{"formula": "OH-terminated amorphous InGaZnO4 (restructured, HCl uptake of 5.2 molecules nm⁻²)", "case": "surface area of 1.16 nm² per cell", "xc": "r²SCAN+rVV10", "remark": "a rebuilt layer, which a real surface needn't reach; from a provisional projection; one patch of a glass that a learned potential made", "mean ICOHP of the intact back bonds to O before the modification (lifted surface Zn bonded to 3 Cl of the added atoms) [eV]": -1.89, "mean ICOHP of the intact back bonds to O after the modification (lifted surface Zn bonded to 3 Cl of the added atoms) [eV]": -1.55}
{"formula": "rutile TiO2", "sg": "P42/mnm", "case": "W on Ti's site, charge +1, spin 1/2, about D2h symmetry, nucleus: O with 2 Ti at 1.96 to 2.00 Å and 1 W at 1.98 Å, 1.98 Å from the atom with the most spin, mean of 4 alike", "xc": "r²SCAN on HSE06 geometries", "remark": "the sign means little, as η is near 1", "quadrupole coupling eQVzz/h of ¹⁷O [MHz]": -1.48}
{"formula": "gas-phase dissociative electron attachment e⁻ + tBuCOOH → (CH3)3CCO⁻ + OH", "case": "parent molecule: pivalic acid", "xc": "r²SCAN-D4//ωB97X-D3(BJ)", "remark": "not checked against measurements", "thermochemical threshold energy at 0 K [eV]": 4.13}
{"formula": "Si–O bond cleavage in the silicon oxynitride cluster model Si(NH2)(OH)2-OSiH3 by HF2⁻ in aqueous solution", "case": "with 3 extra explicit water molecules and 1 M etchant, via an associative route", "xc": "ωB97M-V/SMD//B3LYP-D4", "remark": "this method missed its lab check", "electronic energy of the product complex relative to the separated reactants [kJ/mol]": -87.6}